{"compound": "the reaction CH3Cl* → CH3* + Cl* on Co/Si-terminated CoSi2(110)", "method": "rev-vdW-DF2", "length of the breaking C-Cl bond in the transition state [Å]": 2.48, "rigid-slab imaginary frequency at the first-order saddle point, given as a positive number [cm^-1]": 283, "net adsorbate charge at the transition state from Bader analysis [e]": -0.42, "zero-point vibrational energy correction to the forward reaction barrier [eV]": -0.11}
{"compound": "*CH3Cl → *CH3 + *Cl on t-WSi2(112) (tetragonal phase, Si-terminated)", "method": "rev-vdW-DF2", "length of the breaking C-Cl bond in the transition state [Å]": 2.29, "rigid-slab imaginary frequency at the first-order saddle point, given as a positive number [cm^-1]": 322, "net adsorbate charge at the transition state from Bader analysis [e]": -0.35, "zero-point vibrational energy correction to the forward reaction barrier [eV]": -0.07}